r²SCAN predicts that K2CdGe (Cmcm) has a volume of 33.6 A^3/atom.
MACE-MPA-0 (machine-learned potential) gives Ta2MnFeIr2Al2 (P-4m2, #115) a volume of 14.1 A^3/atom.
MACE-MPA-0 (machine-learned potential) gives InGa2BP4 (P-4m2, #115) a volume of 19.6 A^3/atom.
DFT-LDA predicts that BeHg3S4 (P-43m, #215) (under 0.5 GPa pressure) has a volume of 21.2 A^3/atom.